Calculated properties

optPBE-vdW gives ThOPo (space group P4/nmm, tetragonal) an electron effective mass m* of 0.46 m0.
DFT-r2SCAN predicts that Ag₂TcI₆ (silver technetium iodide) (space group R3̄, rhombohedral) has a DOS near EF (about ±0.4 eV) of 0.836 states/eV per atom.
DFT-PBEsol gives intermetallic Co₂Ni₃Al₅ (space group P4/mmm, tetragonal) an a-axis length of 2.825 Å and a lattice parameter c of 14.47 Å.
PET-OMAD-S (machine-learned potential) gives Ge₇C (space group P4̄3m, cubic) a bulk modulus B0 of 82 GPa.
HSE12 gives a (100)-oriented surface of La₄InTe₃ (lanthanum indium telluride) (space group I4/mmm, tetragonal) (9.6 Å film) a vacuum work function of 3.07 eV.
DFT-PBEsol gives intermetallic ScRhCoIn (space group F4̄3m, cubic) a formation energy of -0.53 eV/atom.
DFT-HSE06 gives Li₄OBrCl (space group Cmcm, orthorhombic) a crystal density of 2.674 g/cm3, an average nearest-neighbor distance of 2.136 Å, an a-axis length of 5.452 Å, a b-axis lattice constant of 13.27 Å, a lattice parameter c of 5.461 Å and an average bond length from Br to its 9 closest atoms of 2.772 Å.
DFT-PBEsol predicts that Pb replacing Nb in NbMoN (niobium molybdenum nitride) (space group P3m1, trigonal) (1 in 9) has a DOS near EF (about ±0.4 eV) of 0.616 states/eV per atom.
DFT-PBEsol predicts that the (110) surface of NbMo2Pt (space group Ama2) (8.2 Å film) has a DOS near EF (about ±0.2 eV) of 0.967 states/eV per atom.
TM predicts that intermetallic Y₂Pd₂Cu₃ (space group C2/m, monoclinic) has a DOS near EF (about ±0.2 eV) of 0.505 states/eV per atom.
DFT-PBEsol predicts that Cr replacing Ta in wolframite-type GaTaO₄ (1 in 8) has a calculated E_LUMO − E_HOMO of 0.187 eV.
DFT-r2SCAN predicts that Zr₃Pd₄As₄ (zirconium palladium arsenide) (space group I4̄2m, tetragonal) has an electron effective mass m* of 0.43 m0.
PET-MAD-S 1.6 (machine-learned potential) gives a neutral N vacancy (next to 4 Hf and 2 Nb) in Hf₄NbC₂N₃ (space group C2/m, monoclinic) (30-atom cell, from the pure elements) a formation energy E_f of 3.01 eV.
PET-MAD-S 1.6 (machine-learned potential) predicts that ordered IrIn₀.₂Al₀.₈ (space group P4/mmm, tetragonal) has an atomic volume of 14.2 Å^3/atom.
r2SCAN+SOC predicts that the (0001) surface of Ni3Sn-type La3Al (space group P63/mmc) (10.7 Å film) has a vacuum work function of 3.21 eV.
DFT-HSE06 gives Mg₂Zn₅Te₇ (magnesium zinc telluride) (space group Imm2, orthorhombic) a calculated widest DOS gap near the Fermi level EF of 2.428 eV and a calculated E_LUMO − E_HOMO of 2.428 eV.